First-principles data

otherwise unpassivated GaN(11-20) surface, reaction C2H5* + H* → C2H6(g) (recombinative desorption) at two bonded surface atoms (Ga-C2H5 and N-H), 1.14 nm² surface cell by transition-state theory on rev-vdW-DF2//r²SCAN+rVV10 (remark: r2SCAN+rVV10 missed its lab check on barriers) → base-10 logarithm of the barrier-crossing rate constant in s⁻¹ at 700 °C 3.5, base-10 logarithm of the barrier-crossing rate constant in s⁻¹ at 900 °C 5.2, base-10 logarithm of the barrier-crossing rate constant in s⁻¹ at 1100 °C 6.4
step in which adsorbed N2H4 and adsorbed O react to give adsorbed NH2NH and adsorbed OH on Mo(111) by optB88-vdW//rev-vdW-DF2 (remark: the same calculation in rev-vdW-DF2 missed its lab check) → activation energy relative to the separately adsorbed reactants 0.07 eV
the gas-phase ion-pair formation e⁻ + InCl(OEt) → In(OEt)⁺ + Cl⁻ + e⁻ by ωB97M-V//ωB97X-D3(BJ) (remark: not checked against measurements) → reaction threshold energy from thermochemistry at 0 K 6.64 eV
cyclo[CH2CH2CH2CH2CHCH] adsorbed on Co(0001) by r²SCAN+rVV10//rev-vdW-DF2 (remark: the same calculation in rev-vdW-DF2 missed its lab check) → energy of adsorption (negative = exothermic) -1.29 eV, formation energy w.r.t. CH4(g) + H2(g) 4.62 eV
bare Si(001)-2×1, band of the symmetric Si-Cl stretch of Cl bonded to Si (one mode per cell) at the reacting site after the step SiH2Cl2(g) → SiHCl2* + H* (at the two atoms of one dimer (bare Si and bare Ge)), cell area 2.4 nm² by r²SCAN+rVV10 (remark: the product may have lower forms) → harmonic frequency 520 cm⁻¹, harmonic frequency of the deuterated isotopologue (D replacing H) 504 cm⁻¹
bond scission in SiH2I2* yielding SiHI2* + H* on hexagonal MoSi2(10-11) terminated by Si atoms by optB88-vdW//rev-vdW-DF2 (remark: not checked against measurements; the surface itself rearranges; an adsorbate has partly split) → reaction energy E_rxn, non-interacting separate adsorbates -1.01 eV
MoS2 (3 ML, layer sequence AbA BcB AbA), stacking read from the bottom up, capitals denote anions, perpendicular displacement field D/ε0, positive from bottom to top, ions clamped by r²SCAN+rVV10 (remark: not checked against measurements) → clamped-ion out-of-plane polarizability per unit area over ε_0 (derivative of the potential step with respect to the field) 15.40 Å
the gas-phase dissociation WO2Br → WO2 + Br by PBE0-D3(BJ)//ωB97X-D3(BJ) (remark: not checked against measurements) → 0 K bond dissociation energy 4.27 eV